Computed values

| Compound | Space group | Functional | Result |
|---|---|---|---|
| TiV19O20 | No. 79 | r2SCAN+U | bulk modulus K 185 GPa |
| MgZr3C2N2 | No. 123 | r²SCAN | enthalpy of formation -1.2 eV atom⁻¹ |